Computed values

| Crystal | Symmetry | Functional | Remark | Theoretical band gap [eV] | experimental value |
|---|---|---|---|---|---|
| CsOF₈P | P1̄, triclinic | DFT-HSE06 | - | 6.02 | - |
| ordered In₀.₂₅Ga₀.₂₅Al₀.₅Sb | I4̄, tetragonal | DFT-HSE06 | - | 1.30 | - |
| SnAlF₅ | P2/c, monoclinic | TASK | - | 5.31 | - |
| ordered CdSn₀.₅Si₀.₅P₂ | I4̄, tetragonal | r²SCANh | - | 2.11 | - |
| Be7SiN6 | C222 | DD-RSH-CAM | - | 5.31 | - |
| Al₂NiDy₂Ca₂Sr₂O₁₁ | C2/m, monoclinic | DFT-HSE06 | 4f levels left out | 4.53 | - |
| MnY₂O₅ | C2/m, monoclinic | DFT-HSE06 | - | 3.34 | - |
| NaK₂Te₂I | P6₃/mmc, hexagonal | DFT-HSE06 | - | 1.76 | - |
| GeSb₂O₅ | Cmc2₁, orthorhombic | DFT-HSE06 | - | 3.62 | - |
| NaIO₃ (sodium iodate) | Pnma, orthorhombic | DD-RSH-CAM with spin-orbit coupling | - | 6.85 | - |
| AlNb₂B₆ | P6/mmm, hexagonal | DFT-r2SCAN | - | 0.00 | - |
| Ga₂ZnSiSb₄ | I4̄2m, tetragonal | DFT-HSE06 | - | 1.01 | - |
| MoRe2B6 | P63/mmc | DFT-HSE06 | - | 0.00 | - |
| anti-bixbyite triberyllium diphosphide | - | DFT-HSE06 | - | 1.46 | - |
| Sb2Te3 | P-3m1 | DFT-HSE06 | - | 0.56 | Sb2Te3 (rhombohedral, R-3m): band gap 0.3 eV |
| Sc₈Sb₇Te | Fm3̄m, cubic | r²SCAN+rVV10 | - | 0.00 | - |